Computed values

Hf (hafnium) [No. 194], Pd_i center by PBEsol on r2SCAN geometries (remark: not checked against measurements) => solution energy (against bulk Pd) 1.77 eV
W atom dissolved interstitially in amorphous HfAl2O5, charge state +4, E_F at midgap, averaged over the lowest-energy site of each cell by r2SCAN+rVV10 on r2SCAN geometries (remark: not checked against measurements; a learned potential made the glass) => solution energy (against bulk W) 2.35 eV, solution energy (against a free W atom) -6.00 eV
Ni2Al3 [No. 164], Mo_Ni center by DFT (r2SCAN) (remark: not checked against measurements) => solution energy (against bulk Mo and bulk Ni) 3.34 eV
PtAl2 (platinum dialuminide) [No. 225], Ge_Pt center by DFT (r2SCAN) (remark: not checked against measurements) => solution energy (against bulk Ge and bulk Pt) 2.06 eV
Mo3Si (trimolybdenum silicide) [No. 223], one B atom captured by the Mo monovacancy, B with 2 Si and 6 Mo neighbors, incl. vacancy formation, μ_B from B2H6 with H2 released, μ_Mo from pure Mo by PBEsol on rescaled r2SCAN geometries (remark: not checked against measurements) => solution energy (without zero-point energy) 2.32 eV, solution energy (with zero-point energy from r2SCAN) 1.95 eV
Zr (zirconium) [No. 194], one fluorine atom captured by a single vacancy, fluorine uptake from HF with H2 evolution, at a site bordered by 5 Zr, counting the cost of creating the vacancy by r2SCAN+rVV10 on rescaled r2SCAN geometries (remark: not checked against measurements) => solution energy (without zero-point energy) 0.32 eV, solution energy (with zero-point energy from r2SCAN) 0.25 eV
Ru2Al3 [No. 139], Os_Al center, most favorable crystallographically distinct site, rich conditions limited only by the pure elements or spontaneous vacancies, no other intermetallics or compounds included by optB86b-vdW on r2SCAN geometries (remark: not checked against measurements) => solution energy (Ru-rich, Os from bulk Os) 1.47 eV, solution energy (Al-rich, Os from bulk Os) 2.58 eV
additional vanadium atom in the amorphous Zr41Si11N48 matrix, geometry-optimized from the largest cavities, site average by DFT (r2SCAN) (remark: not checked against measurements; a learned potential made the glass) => solution energy (against bulk V) 0.18 eV
IrO2 [P42/mnm], Be on O's site by RPBE on r2SCAN geometries (remark: not checked against measurements) => solution energy (against bulk Be and O2) 1.43 eV
cubic nickel monoaluminide [Pm-3m], bismuth-on-aluminum substitution by PBEsol on r2SCAN geometries (remark: not checked against measurements) => solution energy (against bulk Bi and bulk Al) 3.33 eV
TiSi2 [Fddd], Cr on Si's site by RPBE on r2SCAN geometries (remark: not checked against measurements) => solution energy (against bulk Cr and bulk Si) 1.73 eV
IrSi (iridium monosilicide) [No. 62], S_i center, sulfur in its most stable position, adjacent to 1 Si and 3 Ir, off-site displacement of host Si, uptake from H2S with H2 evolution by r2SCAN+rVV10 on rescaled r2SCAN geometries (remark: not checked against measurements) => solution energy (without zero-point energy) 2.99 eV, solution energy (with zero-point energy from r2SCAN) 2.94 eV
Ti5Si3 (pentatitanium trisilicide) [No. 193], Ge_i center by optB86b-vdW on r2SCAN geometries (remark: not checked against measurements; it pushes an atom of Si off its site) => solution energy (against bulk Ge) -0.31 eV
Ta2N (ditantalum nitride) [No. 162], substitutional vanadium on the tantalum site, rich limits from the elemental reference phases or the onset of spontaneous vacancy formation, neglecting secondary compound phases by DFT (r2SCAN) (remark: not checked against measurements) => solution energy (Ta-rich, V from bulk V) 0.19 eV, solution energy (N-rich, V from bulk V) -1.35 eV
Ti2CN [I41/amd], Fe on C's site, an ordered alloy by optB86b-vdW on r2SCAN geometries (remark: not checked against measurements) => solution energy (against bulk Fe and diamond) 4.91 eV
an extra Cd atom in amorphous Si3N4, charge +2, Fermi level at mid-gap, mean over cells' lowest sites by HSE06 on r2SCAN geometries (remark: not checked against measurements; a learned potential made the glass; the guest binds to a flaw of the glass in some cells) => solution energy (against a free Cd atom) 0.86 eV